1. MoOF2 (Immm): r2SCAN+U+rVV10 mean Bader charge on molybdenum atoms 2.46 e, mean Bader charge on oxygen atoms -1.03 e, mean Bader charge on fluorine atoms -0.71 e
2. FeRh4PdGa2 (P4/mmm): r²SCAN spontaneous magnetization 0.63 T, spin polarization at E_F -53 %
3. Pd5HgP (P4/mmm): r²SCAN E_f -0.41 eV per atom
4. CaAgAs (Pnma): r2SCAN + SOC SOC-induced valence-band spin splitting 0.00 meV, linear spin-splitting coefficient for holes 0.00 eV Å, conduction-band spin splitting Δ_c 0.00 meV, spin-splitting strength α in the conduction band 0.00 eV Å
5. YbPdAl (Pnma): r²SCAN width of the photon-energy range with hyperbolic dispersion 0.00 eV, mean ε2 over 800–2500 nm (interband only, no Drude term) 47
6. Rb4TeSe (P4/mmm): r2SCAN+rVV10 ab-plane effective electron mass 0.34 m_e, m_e*[001] 0.32 m_e
7. InPSe3S (P1): r2SCAN+rVV10 shifted to the HSE06 gap zero-frequency electronic refractive index 2.55, optical dielectric constant 6.50, n(589 nm) 2.75, long-wavelength birefringence 0.101, double refraction for 589 nm light 0.106, direct absorption edge (α = 1 μm⁻¹) 2.97 eV
8. Sr6Pd2Zn (P-31m): r²SCAN cell volume per atom 40.7 A^3/atom
9. AuSn5P4 (I4/mmm): r²SCAN interband contribution to ε_2 at 3 eV 18, interband contribution to ε_2 at 5 eV 4.1
10. CsFe2PdCl8 (C2/m): r2SCAN+U+rVV10 electron effective mass m* 13.00 m_e
11. CoNiRh2 (P4/mmm): r²SCAN main component V_zz of the EFG tensor at Co 1.84 ×10²¹ V/m², asymmetry parameter η of the Co EFG tensor 0.00, magnitude of C_Q(Co) 18.7 MHz, highest pure quadrupole resonance frequency of cobalt 4.00 MHz, main component V_zz of the EFG tensor at Ni -0.39 ×10²¹ V/m², asymmetry parameter η of the Ni EFG tensor 0.00
12. KZn4Sb3O12 (R3): r²SCAN hole effective mass in the ab plane 6.9 m_e, effective hole mass along the crystallographic c axis 15 m_e
13. ordered ZrGa0.75Al0.25 (Pmm2): r²SCAN mean Bader charge on zirconium atoms 1.30 e, mean Bader charge on gallium atoms -1.58 e, mean Bader charge on aluminum atoms -0.46 e
14. Pd8Pt2Al (C2/m): r²SCAN DOS at E_F with SOC 1.15 per eV per atom
15. NiRhPd4 (C2/m): r²SCAN plasma energy 5.74 eV, r.m.s. Fermi speed 4.49 ×10⁵ m/s, ρ·λ 8.19 ×10⁻¹⁶ Ω m², smallest intraband plasma frequency 5.03 eV, ħω_p (max) 6.51 eV, ρλ product along the best axis 5.96 ×10⁻¹⁶ Ω m²
16. K2CaZn2O4 (C2/m): r²SCAN Zn–O nearest-neighbor distance 1.90 Å, Ca–O nearest-neighbor distance 2.33 Å, K–O nearest-neighbor distance 2.84 Å